Calculated properties

When the (11-23) facet of Ca-Au-Al compound Ca₂Au₇Al₃ [P-6m2] (another termination) is calculated with r²SCAN, the surface energy is 0.80 J m-2.
We ran r²SCAN on the PdSiS₃(401) surface [C2/m] and found that its surface energy is 0.04 J m-2.
We ran r²SCAN on the antiperovskite Ho₃InN(210) surface and found that its surface energy is 1.55 J m-2.
When the (31-1) facet of scandium arsenide (Sc₅As₂) [C2/c] is calculated with r²SCAN, the surface energy is 1.18 J m-2.
When the Ga₄SiSb₂Te(102) surface [I-42m] is calculated with r²SCAN+rVV10, the surface energy is 0.76 J m-2.
We ran r²SCAN on the (001) facet of hafnium aluminum oxide (Hf₃AlO) [Cmcm] and found that its surface energy is 1.98 J m-2.
When the (012) surface of SrCoGa4 [Pmma] (no spin) is calculated with PBEsol, the surface energy is 1.05 J m-2.
When the (0001) facet of Zr-Au-Ga compound ZrAuGa [P-6m2] is calculated with PBEsol, the surface energy is 1.73 J m-2.
When the (110) facet of Mg-Au compound Mg₂Au [I4/mcm] is calculated with r²SCAN, the surface energy is 0.93 J m-2.
We ran r²SCAN on the (213) facet of rubidium platinum oxide (Rb₃PtO₄) [I4/mmm] and found that its surface energy is 0.39 J m-2.
When the (31-2) surface of Mg2Ag5 [C2/c] is calculated with r²SCAN, the surface energy is 0.95 J m-2.
When the (0001) surface of Ta8Ir [R-3] is calculated with r²SCAN+rVV10, the surface energy is 3.23 J m-2.
When the (110) facet of copper mercury aluminum sulfide (CuHg₂AlS₄) [I-4] is calculated with r²SCAN, the surface energy is 0.54 J m-2.
When the (310) facet of palladium bismuth sulfide (Pd₃Bi₂S₂) [I2₁3] is calculated with r²SCAN, the surface energy is 0.66 J m-2.
When the (15-1) facet of Ni-Pd compound Ni₂Pd₃ [C2/c] is calculated with r²SCAN, the surface energy is 1.56 J m-2.
When the (10-2) surface of Ti5VC3 [C2/m] is calculated with r²SCAN, the surface energy is 2.08 J m-2.